WC predicts that NbW₄Mo (C2/m, #12) (+1.5% [010] uniaxial strain) has a V/N of 16.1 Å3/atom.
HSE06 predicts that SrNiSi₂ (C2/m, #12) has a near-Fermi-level density of states (DOS, window half-width ≈ 0.4 eV) of 0.255 states/eV per atom.
DD-RSH-CAM gives GeF₄ (I4̄3m, #217) (under an applied pressure of 6 GPa) a calculated band gap of 12.71 eV.
r2SCAN+D3(BJ) predicts that Cs₂ThBr₂Cl₃I (Fmm2, #42) has a V/N of 38.6 Å3/atom.
r2SCAN gives FeNi₂MgN (P4/mmm, #123) a total magnetic moment per atom of 0.57 μB per atom.
vdW-DF gives ordered Mg₀.₅Zn₀.₅Se₀.₂₅Te₀.₇₅ (P4̄m2, #115) (cell parameters taken from Cd₂Zn₂SeTe₃) (remark: without LO-TO splitting) a highest optical phonon frequency at Γ of 289 cm⁻¹.
BLYP gives ordered LuTa₀.₅Nb₀.₅O₄ (I4̄, #82) a V/N of 12.7 Å3/atom.
SCAN+rVV10 predicts that ZrTi2Ni3Si3 (P3m1) has a ΔE_f of -0.85 eV atom⁻¹.
r2SCAN gives MgHfAs₂ (R3̄m, #166) a V/N of 20.5 Å3/atom.
r2SCAN+D3(BJ) predicts that HgB2C8N8 (P-3m1) (-1.5% biaxial strain in the (0001) plane) has a lowest ω_opt(Γ) (< 0 if imaginary) of -27.00 cm⁻¹.
MS0 gives Na₂MgZrSe₄ (P2/m, #10) a ΔE_f of -1.40 eV atom⁻¹.
LAK predicts that V2MoP3 (R32) has a near-Fermi-level density of states (DOS, window half-width ≈ 0.4 eV) of 0.489 states/eV per atom.
SCAN0 gives Na₂SiS₃ (Cmc2₁, #36) (cell parameters taken from Ag₂SiS₃) a calculated band gap of 5.04 eV.
GAM predicts that CdZr₃N (Pmmm, #47) has a near-Fermi-level density of states (DOS, window half-width ≈ 0.2 eV) of 0.622 states/eV per atom.
LDA predicts that Zr₂TiS₃H₃I₃ (Cm, #8) has a ΔE_f of -1.25 eV atom⁻¹.
PET-OMat-S (machine-learned potential) predicts that AgIrZn₂ (I4̄m2, #119) has a bulk modulus B of 137 GPa.